DFT results

According to PBE+D3(BJ), a free-standing 2D crystal of BiS6Sb3 (in-plane strain: +0.8%, biaxial) has an electron affinity of 5.17 eV.
According to SCAN, a free-standing 2D crystal of gallium monosulfide (uniaxial strain εxx = -0.8%, x ∥ shortest lattice vector) has an electron affinity of 3.51 eV.
At the HSE06@PBE level, a free-standing 2D crystal of MoS7TeW3 (in-plane strain: -1.2%, biaxial) (remark: doubtful) shows an electron affinity of 3.18 eV.
At the DFT-PBEsol level, a free-standing 2D crystal of plumbous oxide shows an electron affinity of 2.47 eV.
At the DFT-PBE level, a sheet of CuCl2 (+3% uniaxial strain in its plane, at right angles to a shortest lattice vector) (remark: doubtful) shows an electron affinity of 6.36 eV.
At the DFT-HSE06 level, a free-standing 2D crystal of GeSSb2Te3 (remark: doubtful) shows an electron affinity of 3.99 eV.
At the DFT-PBE level, a free-standing 2D crystal of PtS6TiZr shows an electron affinity of 5.23 eV.
At the BLYP level, a free-standing 2D crystal of plumbous bromide (in-plane strain: +4.8%, biaxial) shows an electron affinity of 4.16 eV.
According to DFT-PBEsol, a free-standing 2D crystal of stannic sulfide has an electron affinity of 5.20 eV.
According to DFT-PBEsol, a free-standing 2D crystal of PtS4Zr (uniaxial strain εyy = -1%, y in-plane and ⊥ shortest lattice vector) has an electron affinity of 5.16 eV.
According to DFT (LDA), a free-standing 2D crystal of GeSb2Se4 (remark: doubtful) has an electron affinity of 4.80 eV.
According to DFT-r2SCAN, a free-standing 2D crystal of In6SSe4Te (uniaxial strain εyy = +0.8%, y in-plane and ⊥ shortest lattice vector) (remark: doubtful) has an electron affinity of 4.21 eV.
At the DFT-PBEsol level, a free-standing 2D crystal of MoSSe (uniaxial strain εyy = +2%, y in-plane and ⊥ shortest lattice vector) (remark: doubtful) shows an electron affinity of 4.48 eV.
According to DFT-PBEsol, a free-standing 2D crystal of Ga2SeTe (uniaxial strain εxx = +1.5%, x ∥ shortest lattice vector) (remark: doubtful) has an electron affinity of 4.52 eV.
According to DFT-r2SCAN, a free-standing 2D crystal of SSeTi (fixed ZrSSe cell) has an electron affinity of 5.58 eV.
At the DFT-r2SCAN level, a free-standing 2D crystal of As2CdS6Sn (fixed CdP2SnS6 cell) shows an electron affinity of 4.46 eV.